DFT results

the reaction CH2C(O)CHC(CH2)O* → CH2CCHC(CH2)O* + O* on Sc/Si-terminated ScSi(010) (axes c < a < b) by rev-vdW-DF2 (remark: not checked against measurements; the program warned about an electronic state) → reaction energy for separately adsorbed reactants and products 0.09 eV
breaking of the Si-N bond by H2F3⁻(aq) in SiN_x modeled as the cluster Si(OH)3-NHSiH3, 3 further explicit waters, etchant at 1 mol/L, associative path by r2SCAN-D4/SMD//B3LYP-D4 (remark: this method missed its lab check; ωB97M-V's Si-N barriers are far below those from measured etch rates) → ΔG‡(25 °C, largest rise from reactants or any earlier minimum) 43.8 kJ/mol, log10(k_Eyring/s⁻¹) per bond at 25 °C with 1 mol/L etchant 5.1
gas-phase dissociative ionization e⁻ + Al(CH2SiMe3)Cl2 → AlCl2⁺ + CH2SiMe3 + 2 e⁻ by r2SCAN-D4//ωB97X-D3(BJ) (remark: not checked against measurements) → thermochemical threshold at 0 K 11.34 eV
homogeneous gas reaction in which RhCl(PF3)2 oxidatively adds NH3 to afford RhH(NH2)Cl(PF3)2 by ωB97X-D3(BJ) → ΔS_rxn at 298 K and 1 bar -152.4 J/(mol K), reaction zero-point energy change ΔE_ZPE 1.5 kJ/mol
the gas-phase dissociative ionization e⁻ + PdCl2(PMe3) → PdCl(PMe3)⁺ + Cl + 2 e⁻ by PBE0-D3(BJ)//ωB97X-D3(BJ) (remark: not checked against measurements) → thermochemical threshold at 0 K 10.44 eV
gas-phase reaction AlCl2(NMe2) → AlCl2 + NMe2 by a collision-limit estimate on CCSD(T)//PBE0-D3(BJ) (remark: not checked against measurements) → log10 of the upper-bound first-order rate constant (s⁻¹) in the high-pressure limit at 200 °C -23.9, log10 of the upper-bound first-order rate constant (s⁻¹) in the high-pressure limit at 300 °C -16.3, log10 of the upper-bound first-order rate constant (s⁻¹) in the high-pressure limit at 400 °C -11.0
non-crystalline In-Zn oxide of metal composition In:Zn = 5:1, Zn atom (bonded to 4 O; 2.80 Å from the defect) at interstitial H (charge -1; as H on metal; nearest metals In at 1.9 Å, In at 1.9 Å, Zn at 2.8 Å, Zn at 2.9 Å and In at 3.1 Å) by LAK on r2SCAN geometries (remark: such values missed their lab check; a learned potential made the glass; usually not the lowest form at this charge; includes a lasting rearrangement of the glass) → ⁶⁷Zn quadrupolar coupling constant C_Q 18.4 MHz
a Ge vacancy near the interface of SiO2 on Si0.75Ge0.25(001) strained to Si, 0.5 Å into the Si0.75Ge0.25 from interface 1, at a site bonded to 1 Ge + 3 Si by TASK (remark: one site in one model; shallow levels aren't counted; includes a wider rearrangement of the stack) → charge state stable throughout the band gap of Si0.75Ge0.25 0.00 e